Calculated properties

Task: estimate the DFT-PBE result for the (11-20) surface of ZnSiSe3 (R3c) (9.7 Å film) (remark: doubtful: the cells may differ in a second way, such as a distortion that only some of them made, so their differences needn't come from the stated change).
Answer: average nearest-neighbor distance ⟨d_NN⟩ 2.288 Å, film thickness (nucleus to nucleus) 11.59 Å and smallest interatomic separation 2.206 Å

Task: estimate the DFT-PBEsol result for a (11-20)-oriented surface of hexagonal BCMg (P-6m2) (slab thickness = 5.7 Å).
Answer: average nearest-neighbor distance ⟨d_NN⟩ 1.842 Å, film thickness (nucleus to nucleus) 5.389 Å and smallest interatomic separation 1.526 Å